Simulation summary

| Crystal | Case | Theory | Remark | Result |
|---|---|---|---|---|
| a-SiO2 functionalized with OH at 4.1 groups/nm² | C atom (in C2H8NOSi; bonded to 3 H and N; one of 2 alike) of the adsorbed product of the step O-SiH(NMe2)2* + H2O → O-SiH(NMe2)(OH)* + HNMe2 (earlier: SiH(NMe2)3 binds at O-H and loses NMe2 as HNMe2), coverage 0.69 per nm² | r²SCAN ΔSCF on r²SCAN+rVV10 geometries | not checked against measurements; one small patch, and a learned potential made the glass; the surface is metastable, as it has a lower form; the product may have lower forms | ΔEB(C 1s) relative to gas-phase 3DMAS (C bound to 3 H and N) 0.19 eV |
| bare, unpassivated (-111) surface of the monoclinic polymorph of HfO2 | C atom (in C9H17N2Zr; bonded to H, 2 C and Zr; one of 5 alike) of the adsorbed product of the step ZrCp(NMe2)3 → Zr(C5H5)(NMe2)2* + NMe2*, coverage 0.76 per nm² | r²SCAN ΔSCF on r²SCAN+rVV10 geometries | not checked against measurements; the product may have lower forms | core-level C 1s binding-energy shift relative to C bonded to H, 2 C and Zr in gaseous ZrCp(NMe2)3 0.36 eV; initial-state part of the C 1s shift (relative to C bonded to H, 2 C and Zr in gaseous ZrCp(NMe2)3) 1.28 eV; final-state (screening) part of the C 1s shift (relative to C bonded to H, 2 C and Zr in gaseous ZrCp(NMe2)3) -0.92 eV |
| β-Si3N4(0001) with 6.0 NH2 and 6.0 NH per nm² | C atom (in a molecule with no bond to the surface; bonded to H and 2 C; one of 5 alike) of intact adsorbed SiPh(OMe)3, coverage 0.67 per nm² | r²SCAN ΔSCF on r²SCAN+rVV10 geometries | not checked against measurements; less sure, as electrons probably drifted into a level that the hole pulls down | core-level C 1s binding-energy shift (relative to C bonded to H and 2 C in gaseous SiPh(OMe)3, a mean over 5 such atoms) -0.74 eV; final-state (screening) part of the C 1s shift (relative to C bonded to H and 2 C in gaseous SiPh(OMe)3, a mean over 5 such atoms) -0.76 eV |
| SiO2 on the basal planes of 4H-SiC | C atom (bonded to 1 C at 1.31 Å and 2 Si at 1.83 Å; bonded to the added C; 6.0 Å into the 4H-SiC from the interface at the Si face (0001) of 4H-SiC) at interstitial C (charge +1; spin moment 1 μB; 6.8 Å into the 4H-SiC from the interface at the Si face (0001) of 4H-SiC) in a stack | r²SCAN ΔSCF on HSE06 geometries | atoms' shifts narrowly missed their lab check; one small model of the interface; the mean of any spin-split line | C 1s XPS chemical shift from the mean binding energy in the defect-free 4H-SiC interior 0.85 eV |